PBEsol predicts that AgGaGeO4 (I-4) has a lowest optical phonon frequency at Γ (imaginary shown as negative) of 60.52 cm⁻¹, an average ε∞ of 3.837 and a zero-frequency electronic refractive index (directional average) of 1.959.
MACE-MPA-0 (machine-learned potential) predicts that trigonal TaSi2C3 (P3m1, #156) has a lowest optical phonon frequency at Γ (imaginary shown as negative) of 112.6 cm⁻¹.